DFT results

Ba2Mg3In4Al (P-4m2, No. 115) / r2SCAN / bare conduction-electron plasma energy E_p 4.16 eV / unscreened plasma energy (minimum over polarisation directions) 2.43 eV / first (lowest) plasmon energy 10.49 eV / opaque-surface solar absorptance α_sol 41 % / light transmittance τ_v of a 10 nm layer 21 % / width of the hyperbolic region 0.00 eV
Sr2Mg3GaSn4 (P-4m2, No. 115) / r2SCAN / Sn 5p orbital occupancy per atom 3.7 / DOS-weighted average of E − E_F over occupied Sn 5p states -2.43 eV
KGeH2 (P1, No. 1) / r2SCAN / conduction-band effective mass at 15° from [011] 0.24 m_e / conduction-band effective mass at 10° from [01−1] 0.60 m_e / effective mass of electrons at an angle of 16° to the normal of the (100) plane 1.4 m_e
K3OsH7 (Fmm2, No. 42) / r2SCAN / ΔH_f -0.35 eV per atom
SrAcAgS3 (Cmcm, No. 63) / r2SCAN+rVV10 / ΔH_f -1.88 eV per atom
NbBr3Cl (C2/m) / r2SCAN+rVV10 / energy separation between the two highest valence bands 0.21 eV
KGaPo2 (I4/mcm, No. 140) / r2SCAN+rVV10 / electron DOS effective mass 0.23 m_e / effective density of states in the conduction band at 300 K 2.8e+18 per cm³ / energy separation to the next conduction band 2.04 eV / valence-band hole effective mass 0.55 m_e / m_h* (DOS) 1.6 m_e / N_v at 300 K 5.1e+19 per cm³
ReBrCl6 (C2/c, No. 15) / r2SCAN+rVV10 shifted to the HSE06 gap / refractive index at 589 nm nearly normal to the ac plane 2.17 / refractive index at 589 nm in a direction 32° from the a axis 2.51 / n at 589 nm along the indicatrix axis 51° from the crystallographic c axis 3.79
Ir3Ga2Al (P4/mmm) / r2SCAN / L* value 73 / a* coordinate in CIELAB color space 2 / CIELAB b* 3 / C* value in CIELAB color space 4
HfPdGa2 (Pnma, No. 62) / r2SCAN / DOS(E_F) (with SOC) 0.16 per eV per atom
TlMgVBr6 (C2, No. 5) / r2SCAN+U+rVV10 / Tl 6s orbital occupancy per atom 2.0 / centroid of the occupied Tl 6s PDOS (E_VBM = 0) -3.37 eV / Tl 6p orbital occupancy per atom 0.8 / V 3d orbital occupancy per atom 3.4 / centroid of the occupied V 3d PDOS (E_VBM = 0) -1.72 eV / Br 4p orbital occupancy per atom 5.5
Ca2MnPt4Si3 (P-4m2, No. 115) / r2SCAN / fractional change in magnetic moment per fractional change in volume 0.54 / bulk modulus B 128 GPa
BaMnS3 (Pnma, No. 62) / r2SCAN / C44 26.0 GPa / C55 19.9 GPa / C66 6.3 GPa
KV2AsO8 (C2/m, No. 12) / HSE06 / calculated band gap 4.06 eV
C7H6N4O4 (P-1) / r2SCAN+rVV10 / C 2p orbital occupancy per atom 2.7 / centroid of the occupied C 2p PDOS (E_VBM = 0) -5.49 eV / H 1s orbital occupancy per atom 0.6 / centroid of the occupied H 1s PDOS (E_VBM = 0) -6.98 eV / O 2p orbital occupancy per atom 4.4 / centroid of the occupied O 2p PDOS (E_VBM = 0) -4.13 eV
Sr2ZnGa5 (Cmcm) / r2SCAN / N(E_F) 0.29 per eV per atom